First-principles data

InSbSe3 (Pnma) by r²SCAN+rVV10 -> indium electric field gradient (Vzz) -4.44 ×10²¹ V/m², EFG asymmetry parameter η at the In site 0.94, magnitude of the In quadrupole coupling constant 82.9 MHz, highest NQR transition frequency for In 12.8 MHz, antimony electric field gradient (Vzz) -18.1 ×10²¹ V/m², EFG asymmetry parameter η at the Sb site 0.15
Rb2OSeCl4 (Cmcm) by r²SCAN+rVV10 -> chlorine electric field gradient (Vzz) 15.4 ×10²¹ V/m², EFG asymmetry parameter η at the Cl site 0.12, magnitude of the Cl quadrupole coupling constant 30.5 MHz, highest NQR transition frequency for Cl 15.3 MHz
Cs2TlP (Imm2) by r²SCAN+rVV10 -> phosphorus electric field gradient (Vzz) 1.62 ×10²¹ V/m², EFG asymmetry parameter η at the P site 0.37
SmPN3 (C2/c) by r²SCAN -> phosphorus electric field gradient (Vzz) -4.08 ×10²¹ V/m², EFG asymmetry parameter η at the P site 0.34
CaLa4P5 (Immm) by r²SCAN+rVV10 -> calcium electric field gradient (Vzz) -0.38 ×10²¹ V/m², EFG asymmetry parameter η at the Ca site 0.86, magnitude of the Ca quadrupole coupling constant 0.378 MHz, highest NQR transition frequency for Ca 0.075 MHz
hafnium iron aluminum silicide (Hf3FeAl3Si2) (P-62m) by r²SCAN -> aluminum electric field gradient (Vzz) -2.23 ×10²¹ V/m², EFG asymmetry parameter η at the Al site 0.15, magnitude of the Al quadrupole coupling constant 7.92 MHz, highest NQR transition frequency for Al 2.37 MHz, silicon electric field gradient (Vzz) -1.72 ×10²¹ V/m², EFG asymmetry parameter η at the Si site 0.00
zirconium gallium nitride (Zr10Ga6N) (P-31m) by r²SCAN -> gallium electric field gradient (Vzz) 5.77 ×10²¹ V/m², EFG asymmetry parameter η at the Ga site 0.09, magnitude of the Ga quadrupole coupling constant 23.9 MHz, highest NQR transition frequency for Ga 11.9 MHz, nitrogen electric field gradient (Vzz) -0.02 ×10²¹ V/m²
calcium aluminum fluoride (CaAlF5) (Immm) by r²SCAN -> calcium electric field gradient (Vzz) 3.77 ×10²¹ V/m², EFG asymmetry parameter η at the Ca site 0.59, magnitude of the Ca quadrupole coupling constant 3.72 MHz, highest NQR transition frequency for Ca 0.768 MHz, aluminum electric field gradient (Vzz) -1.99 ×10²¹ V/m², EFG asymmetry parameter η at the Al site 0.72
ordered Mg1.5Zn0.5In (Ibam) by r²SCAN -> zinc electric field gradient (Vzz) 1.46 ×10²¹ V/m², EFG asymmetry parameter η at the Zn site 0.09, magnitude of the Zn quadrupole coupling constant 4.30 MHz, highest NQR transition frequency for Zn 1.29 MHz, indium electric field gradient (Vzz) -7.03 ×10²¹ V/m², EFG asymmetry parameter η at the In site 0.26
CsKCd2BiSb (P3m1) by r²SCAN+rVV10 -> antimony electric field gradient (Vzz) -22.1 ×10²¹ V/m², EFG asymmetry parameter η at the Sb site 0.00, magnitude of the Sb quadrupole coupling constant 291 MHz, highest NQR transition frequency for Sb 87.2 MHz
EuGa2O(BO3)2 (C2) by r²SCAN -> europium electric field gradient (Vzz) -15.5 ×10²¹ V/m², EFG asymmetry parameter η at the Eu site 0.13, magnitude of the Eu quadrupole coupling constant 339 MHz, highest NQR transition frequency for Eu 101 MHz, gallium electric field gradient (Vzz) -8.42 ×10²¹ V/m², EFG asymmetry parameter η at the Ga site 0.28
strontium lanthanum silver telluride (SrLaAgTe3) (Pnma) by r²SCAN+rVV10 -> lanthanum electric field gradient (Vzz) 2.02 ×10²¹ V/m², EFG asymmetry parameter η at the La site 0.09, magnitude of the La quadrupole coupling constant 10.1 MHz, highest NQR transition frequency for La 2.16 MHz
K2LaAtO6 (Fm-3m) by r²SCAN -> potassium electric field gradient (Vzz) 0.00 ×10²¹ V/m², lanthanum electric field gradient (Vzz) 0.00 ×10²¹ V/m², astatine electric field gradient (Vzz) 0.00 ×10²¹ V/m², oxygen electric field gradient (Vzz) 14.1 ×10²¹ V/m², EFG asymmetry parameter η at the O site 0.00, magnitude of the O quadrupole coupling constant 8.73 MHz
BaMgF6 (C2/m) by r²SCAN -> barium electric field gradient (Vzz) -12.4 ×10²¹ V/m², EFG asymmetry parameter η at the Ba site 0.08, magnitude of the Ba quadrupole coupling constant 70.6 MHz, highest NQR transition frequency for Ba 35.3 MHz, magnesium electric field gradient (Vzz) -2.54 ×10²¹ V/m², EFG asymmetry parameter η at the Mg site 0.18
calcium ruthenium silicide (CaRu2Si2) (Fddd) by r²SCAN -> calcium electric field gradient (Vzz) 2.79 ×10²¹ V/m², EFG asymmetry parameter η at the Ca site 0.68, magnitude of the Ca quadrupole coupling constant 2.75 MHz, highest NQR transition frequency for Ca 0.561 MHz, ruthenium electric field gradient (Vzz) 11.1 ×10²¹ V/m², EFG asymmetry parameter η at the Ru site 0.06
MgCN2 (R-3m) by r²SCAN -> magnesium electric field gradient (Vzz) 0.57 ×10²¹ V/m², EFG asymmetry parameter η at the Mg site 0.00, magnitude of the Mg quadrupole coupling constant 2.75 MHz, highest NQR transition frequency for Mg 0.825 MHz, carbon electric field gradient (Vzz) -4.53 ×10²¹ V/m², EFG asymmetry parameter η at the C site 0.00